Q: What does r2SCAN+rVV10 give for HgZn$_2$Te$_3$ [Imm2, #44]?
A: The rigidity modulus is 21 GPa and the Young's modulus of elasticity is 54 GPa.

Task: estimate the r2SCAN result for Ba$_3$Al$_2$Ge$_3$ [Pnma, #62].
Answer: rigidity modulus 24 GPa and Young's modulus of elasticity 59 GPa

Q: What does r2SCAN give for LiV$_2$F$_6$ [P4$_2$/mnm, #136]?
A: The rigidity modulus is 39 GPa and the Young's modulus of elasticity is 103 GPa.

Task: estimate the r2SCAN result for Ta$_5$As$_4$ [I4/m, #87].
Answer: rigidity modulus 80 GPa and Young's modulus of elasticity 200 GPa